Pt2SSe3 (space group Cm, No. 8), at 4 gigapascals
functional: r2SCAN+D3(BJ)
distance from Pt to its farthest first-shell neighbor: 2.508 Å
change in cell volume: -9.042 %

CoPt2Ni (space group P2/m, No. 10), (001) biaxial strain, ε = +1.2%
functional: DFT (r2SCAN)
distance from Pt to its farthest first-shell neighbor: 2.741 Å
strain perpendicular to the (001) plane: -0.775 %

B19 VPt (space group Pmma)
functional: DFT (r2SCAN)
distance from Pt to its farthest first-shell neighbor: 2.785 Å

Ta2PtPd (space group Cmmm, No. 65), (001) biaxial strain, ε = +1.5%
functional: DFT (r2SCAN)
distance from Pt to its farthest first-shell neighbor: 2.877 Å
strain perpendicular to the (001) plane: -0.845 %

PtS2Cl6 (space group P-1, No. 2), at 2 gigapascals
functional: r2SCAN+D3(BJ)
distance from Pt to its farthest first-shell neighbor: 2.304 Å
change in cell volume: -9.496 %